With PBE, we obtain for a SiSn(11-20) slab (space group P3m1) (8.5 Å film, hydrogen-capped) an electron affinity of 3.32 eV.